Calculated properties

rhombohedral Hg2Zn3S5 (mercury zinc sulfide) [R3m, No. 160], ε_[11-20] = +1%, uniaxial by Stillinger-Weber (force field) -> energy difference ΔE with respect to the unstrained lattice 0.586 meV/atom, σ_uniaxial (tensile > 0) 0.880 GPa
tetragonal GeO2, ε_[001] = +0.8%, uniaxial by SevenNet-l3i5 (machine-learned potential) -> energy difference ΔE with respect to the unstrained lattice 0.715 meV/atom, σ_uniaxial (tensile > 0) 2.927 GPa
orthorhombic Mg2STe3Zn2 [Pmm2, No. 25], ε_[100] = +3%, uniaxial by r2SCAN+D4 -> energy difference ΔE with respect to the unstrained lattice 4.081 meV/atom, σ_uniaxial (tensile > 0) 1.526 GPa
trigonal InGa5As6 (indium gallium arsenide) [P31m, No. 157], ε_[11-20] = +3%, uniaxial by DFT (PBEsol) -> energy difference ΔE with respect to the unstrained lattice 6.694 meV/atom, σ_uniaxial (tensile > 0) 2.987 GPa
rhombohedral Mg2SeTe [R-3m, No. 166], -2.4% biaxial strain parallel to (0001) by WC -> energy difference ΔE with respect to the unstrained lattice 9.687 meV/atom, half-trace of the in-plane stress tensor (compression negative) -2.865 GPa
tetragonal MgZnO2 (magnesium zinc oxide) [P4/nmm, No. 129], +3% [100] uniaxial strain, lateral dimensions fixed by r2SCAN meta-GGA -> energy difference ΔE with respect to the unstrained lattice 8.166 meV/atom, σ_uniaxial (tensile > 0) 9.093 GPa
monoclinic Be2Se3TeZn2 [Pm, No. 6], -2% biaxial strain parallel to (100) by optB88-vdW -> energy difference ΔE with respect to the unstrained lattice 7.648 meV/atom, half-trace of the in-plane stress tensor (compression negative) -2.917 GPa
CsK3AuCl3 [Pm-3m], +3% biaxial strain in the (111) plane, other dimensions held by SCAN+rVV10 -> energy difference ΔE with respect to the unstrained lattice 6.382 meV/atom, half-trace of the in-plane stress tensor (compression negative) 1.026 GPa
rhombohedral Ga2SeTe [R3m, No. 160], (0001)-plane biaxial strain: +3%, cell clamped out of plane by r2SCAN+D3(BJ) -> energy difference ΔE with respect to the unstrained lattice 15.50 meV/atom, half-trace of the in-plane stress tensor (compression negative) 2.918 GPa
tetragonal HgPbSe2 (mercury lead selenide) [P-4m2, No. 115], +1% biaxial strain parallel to (110) by mBEEF -> energy difference ΔE with respect to the unstrained lattice 0.487 meV/atom, half-trace of the in-plane stress tensor (compression negative) 0.245 GPa
wurtzite BeO, ε_[1-100] = +3.6%, uniaxial by Tersoff (force field) -> energy difference ΔE with respect to the unstrained lattice 12.71 meV/atom, σ_uniaxial (tensile > 0) 15.14 GPa
RbTaF3 [Pm-3m], -0.75% biaxial strain in the (001) plane by PET-OMAD-S (machine-learned potential) -> energy difference ΔE with respect to the unstrained lattice 0.843 meV/atom, half-trace of the in-plane stress tensor (compression negative) -1.145 GPa